Calculated properties

Crystal; Symmetry; System; Theory; Remark; Result
ScAl; #221; Zr at the Al position (ZrAl), rich limits set by the pure elements or spontaneous vacancies, ignoring other compounds; optB86b-vdW on r²SCAN geometries; not checked against measurements; "solution energy of Zr under Sc-rich conditions, relative to bulk Zr -0.28 eV; solution energy of Zr under Al-rich conditions, relative to bulk Zr 0.67 eV"
NaCl-type Zn0.67Mg0.33O with Si on 2.08% of cation sites, compensated by 2.08% cation-site vacancies; -; stress-free, one quasi-random Zn30Mg16SiO48 cell; DFT-PBEsol; the same calculation in HSE06 missed its lab check; calculated bandgap energy (counting any defect levels) 1.6 eV